| crystal | case | functional | remark | ⟨ICOHP⟩ of intact Al–Al back bonds, before modification, surface Al sites taking up 1 added H [eV] | mean ICOHP per intact Al–Al back bond in the modified surface, surface Al carrying 1 added H [eV] |
|---|---|---|---|---|---|
| initially bare Al(111), after adsorbing 7.3 H per nm² | 0.83 nm² cell | r2SCAN+rVV10 | a rebuilt layer, which a real surface needn't reach; from a provisional projection | -1.95 | -1.89 |